Simulation summary

ordered Hf0.25Ti0.75Si in #6, (001) plane strained biaxially by -2% / r²SCAN / lattice constant a 4.958 Å / lattice constant b 3.593 Å / lattice constant c 6.732 Å / density 6.015 g/cm³ / mean distance to the nearest neighbour 2.469 Å / shortest distance from Ti to its first shell of neighbours 2.536 Å
ordered W0.125Mo0.875N in #156 / PBEsol (remark: doubtful: it includes the strain energy of another functional's geometry) / energy of formation -0.61 eV/atom
ordered Mg0.5Cd0.5Ge0.5Si0.5O3 in #146, (0001) plane strained biaxially by -1.5% / mBJ (remark: doubtful) / hole mass (harmonic mean over directions) 2.093 m_e
YScIn2N4 in Fmmm / PET-OMat-S (machine-learned potential) / volume 13.1 Å³/atom